formula	space group	case	method	remark	result
YSc₃AlInN₆	Pmm2, #25	-	SCAN	doubtful: it includes the strain energy of another functional's geometry	energy of mixing from YSc3In2N6 and YSc3Al2N6 in the Pmm2 structure 40.62 meV/atom
Ga₅AlP₃Sb₃	P3m1, #156	neutral V_Ga center (site 4 of 5), 36-atom cell	PBE+D3	doubtful: the moment doesn't fit the electron count, so bands are partly filled on this k-mesh	net spin moment of the cell 1.131 μB; largest spin moment on one atom 0.391 μB
Pt₃SSe₅	Cm, #8	2D sheet, 1 layer	rev-vdW-DF2	doubtful	ionization potential 6.0 eV
Co₃Pd(100) slab	Imm2, #44	7.7 Å film	DFT (PBEsol)	-	surface energy 2.5 J/m2